Computed values

an adlayer of CO on Mo/N-terminated β-Mo2N(001), 1.08 nm² cell by rev-vdW-DF2 => work function at a coverage of 9.3 per nm² 5.61 eV, average Bader charge per adsorbate at a coverage of 9.3 nm⁻² -0.27 e, work function at a coverage of 11.1 per nm² 5.65 eV, average Bader charge per adsorbate at a coverage of 11.1 nm⁻² -0.25 e, work function at a coverage of 12.0 per nm² 5.87 eV, average Bader charge per adsorbate at a coverage of 12.0 nm⁻² -0.36 e
TiN in Fm-3m, randomly placed Cl atoms on N sites, 2.9 per 100 lattice sites, or 6% of the N sites, atoms at rest, averaged over directions by PBEsol + Kubo-Greenwood (remark: not checked against measurements) => residual resistivity ρ_0 30.2 uOhm cm, residual resistivity per unit defect concentration 10 μΩ cm per % of sites
an isolated pair of neutral Si and Nb atoms, lowest electronic state found, classical scattering by the repulsive part of the potential, by centre-of-mass energy by scalar-relativistic CCSD(T) (remark: not checked against measurements) => momentum transfer cross-section σ_mt at a collision energy of 100 eV 3.80 Å², momentum transfer cross-section σ_mt at a collision energy of 300 eV 2.26 Å², momentum transfer cross-section σ_mt at a collision energy of 1000 eV 1.09 Å², momentum transfer cross-section σ_mt at a collision energy of 3000 eV 0.519 Å²
indium gallium zinc oxide in #160, Fe incorporated on the Ga sublattice, ordered structure, charge state +1, 4 unpaired electrons by r2SCAN => off-centre shift of iron relative to the lattice site 0.01 Å
amorphous In-Zn-O with In:Zn = 1:2, Zn atom (bonded to 5 O; 2.45 Å from the defect) at interstitial H (charge -1; as a hydroxyl; nearest metals Zn at 2.4 Å, Zn at 2.5 Å, In at 2.6 Å, In at 2.6 Å and In at 2.8 Å) by LAK on r²SCAN geometries (remark: such values missed their lab check; a learned potential made the glass; it may ionize in a larger cell; metals trap two of the electrons, and in HSE06 such forms are almost never as stable as charge +1; includes a lasting rearrangement of the glass) => C_Q (e²qQ/h) of ⁶⁷Zn -13.4 MHz
Si–Si scission by 2 HF(aq) in Si(SiH3)2(OH)-SiH3 (Si cluster model), reactants plus 3 explicit H2O, preformed etchant complex conc. 1 M, associative mechanism by ωB97M-V/C-PCM//B3LYP-D4 (remark: this method missed its lab check; in ωB97M-V/SMD it lies below a neighboring minimum, so is no barrier from that side) => Gibbs free energy of TS3 (2 H transfers) relative to the separated reactants at 25 °C 97.5 kJ mol⁻¹
gas-phase dissociative ionization e⁻ + Ru(allyl)(CO) → Ru(allyl) + CO⁺ + 2 e⁻ by B2GP-PLYP-D3(BJ)//ωB97X-D3(BJ) (remark: not checked against measurements) => reaction threshold energy from thermochemistry at 0 K 16.34 eV
surface step CCHCHCHCHO* + O* → CCHCHCHCO* + OH* on the (111) face of nickel by harmonic transition-state theory on r²SCAN+rVV10//rev-vdW-DF2 (remark: the same calculation in rev-vdW-DF2 missed its lab check on barriers) => log10 of the forward reaction rate per site in s⁻¹ at unit coverages and 200 °C 0.5, log10 of the forward reaction rate per site in s⁻¹ at unit coverages and 300 °C 2.8, log10 of the forward reaction rate per site in s⁻¹ at unit coverages and 400 °C 4.5, log10 k_b (s⁻¹ per site, unit coverages) at 300 °C 0.6
*CH2CCHCCH → *CHCCHCCH + *H on RuAl(100) (Al-terminated) by optB88-vdW//rev-vdW-DF2 (remark: not checked against measurements) => Δ_rE for separately adsorbed species 0.04 eV
monoclinic hafnium oxide, Rh incorporated on the Hf sublattice, spin magnetic moments of 1 and 0 μB in charge states -2 and -3, respectively, metastable in charge state -3 by r2SCAN (remark: a lower electronic state was found; one vibration describes it poorly; the host also self-traps holes; such values missed their lab check) => PL band width W(0 K) for hole capture by the -3 state 0.46 eV
amorphous Al2O3 with 7.2 F per nm², Cl atom (bonded to B) of intact adsorbed BCl3, coverage 0.90 per nm² by r²SCAN+rVV10 (remark: one small patch, and a learned potential made the glass; the surface is metastable, as it has a lower form; partly dissociated, with a bond stretched by over 18%; at best metastable, as a reacted form is lower; a bond of the surface opens) => bond length d(Cl-B) 1.78 Å, perpendicular height above the outermost heavy atom of the adsorbate-free substrate 1.8 Å
a-Al2O3/a-SiO2 stack, O atom (bonded to 2 Si at 1.62 to 1.63 Å with an angle of 135°; 6.1 Å into the amorphous SiO2 from the interface) in a stack by HSE06 ΔSCF (remark: atoms' shifts narrowly missed their lab check; one small model of the interface; includes this model's interface dipole) => O 1s core-level shift with respect to the mean binding energy in the a-Al2O3 interior 0.68 eV
polar orthorhombic (Pca21) Hf0.5Zr0.5O2 with La on 12.5% of the cation sites and Nb on 12.5% of the cation sites, cell and ions relaxed to zero stress, single Hf12Zr12La4Nb4O64 SQS cell by HSE06 on r²SCAN+rVV10 geometries (remark: not checked against measurements) => calculated band-gap energy (counting any defect levels) 4.5 eV
RhHf2 in #227, r²SCAN geometry by PBEsol => resistivity–mean free path product, constant-λ approximation 21.8 ×10⁻¹⁶ Ω m²
beta-Si3N4 in P63/m, B on Si's site next to P on Si's site, charge 0, C1 symmetry by HSE06 at r²SCAN's lattice => average distance between the defect P atom and 4 neighboring N atoms 1.665 Å, average distance between the defect B atom and 3 neighboring N atoms 1.589 Å
non-crystalline In–Ga–Zn oxide with [In]:[Ga]:[Zn] = 2:1:2, O atom (bonded to 3 In and 1 Zn at 2.04 to 2.40 Å), sample 4, generated by quenching, no defect introduced by LAK on r²SCAN geometries (remark: such values missed their lab check; a learned potential made the glass; the sign means little, as η is near 1) => ¹⁷O C_Q -3.06 MHz
Al2O3 on arsenic-terminated (001) In0.5Ga0.5As, As atom (bonded to 1 Ga at 2.46 Å, 1 Al at 2.51 Å and 1 In at 2.69 Å; 0.0 Å from the defect's centre; 0.8 Å into the In0.5Ga0.5As from the interface) at an As dangling bond (backed by one Al, one Ga and one In) (charge -1; 0.8 Å into the In0.5Ga0.5As from the interface) in a stack by HSE06 ΔSCF (remark: atoms' shifts narrowly missed their lab check; one small model of the interface; the alloy is an ordered stand-in) => As 3d BE shift (reference: mean line position inside defect-free In0.5Ga0.5As) -0.56 eV
Ga2O3 (amorphous), Ga atom (bonded to 4 O; 2.61 Å from the defect) at an O vacancy holding one H (charge +1; as H on metal; the missing O was bonded to 3 Ga; nearest metals Ga at 1.8 Å, Ga at 1.8 Å, Ga at 2.6 Å, Ga at 3.1 Å and Ga at 3.4 Å) by LAK on r²SCAN geometries (remark: such values missed their lab check; a learned potential made the glass) => ⁷¹Ga quadrupole coupling C_Q (eQV_zz/h) -27.7 MHz
IrCp(CO) adsorbed on Ir(211) by r²SCAN+rVV10//rev-vdW-DF2 (remark: the same calculation in rev-vdW-DF2 missed its lab check) => formation energy w.r.t. Ir(s) + CH4(g) + H2O(g) + H2(g) 4.89 eV
Si in Fd-3m, cleavage through a sheet of As on Si sites in the (111) plane, 1.95 As per nm² or 1 per 4 primitive cells of the plane, neutral cell, cut between atomic planes 2.36 Å apart by r2SCAN (remark: not checked against measurements) => change in work of separation per As solute atom vs. the undoped crystal, without surface relaxation -1.63 eV, peak tensile stress in unrelaxed cleavage 19.1 GPa, relative change in cohesive strength (peak traction) vs. the pure crystal -14.0 %
missing O atom with F added, near the boundary of amorphous HfO2 on amorphous InGa3Zn2O8, 0.7 Å from interface 2 on the amorphous InGa3Zn2O8 side by HISS (remark: one site in one model; a lower structure may be missing; not checked against measurements) => reaction energy for defect passivation using F2 molecules as source or sink of atoms, Fermi level at the middle of the amorphous InGa3Zn2O8 band gap (exothermic negative) -3.05 eV, E_reaction (passivation by HF, −1/2 H2) at E_F = E_midgap of a-InGa3Zn2O8, negative for exothermic 0.00 eV
V2B3 in Cmcm, r2SCAN structure, axes c < a < b by HSE06 => G/A (ballistic) across (111) 0.753 ×10¹⁵ S/m²
the reaction IrCl(CO)3* + Si* → Ir(CO)3* + SiCl* on Si-terminated IrSi(011) (axes b < a < c) by optB88-vdW//rev-vdW-DF2 (remark: the same calculation in rev-vdW-DF2 missed its lab check) => activation barrier with respect to the separately adsorbed reactants 0.64 eV
ZrO2(-111) (monoclinic, hydroxylated, bridging OH at 4.5 nm⁻²), C atom (in C3H5O2; bonded to 2 O and C) of reacted EtCOOH (split into C3H5O2 (on Zr) and H (on O)), coverage 0.75 × 10¹⁴ cm⁻² by r²SCAN+rVV10 (remark: other products may be lower) => d_min(C–O) 1.25 Å, largest bonded C–O distance 1.29 Å, r(C-C) 1.51 Å, perpendicular height above the outermost heavy atom of the adsorbate-free substrate 1.4 Å